First-principles data

When trigonal GaAlAsSb (P3m1) (at 4 GPa) is calculated with TPSSh, the computed band gap is 1.1 eV.
We ran rigid-ion Morse (force field) on tetragonal Mg4ZnO5 (I4/m) (+1% biaxial strain in the (100) plane) and found that its atomic volume is 10 Å³/atom.
When trigonal Sn7Ge3PbSi (P3m1) (at 4.5 GPa) is calculated with r2SCAN+SOC, the density of electronic states g(E) within roughly 0.4 eV on either side of the Fermi level is 0.058 states/eV per atom.
When hexagonal Lu4SnN2S (P-6m2) is calculated with HSE06 hybrid DFT, the E_f is -1.6 eV atom⁻¹.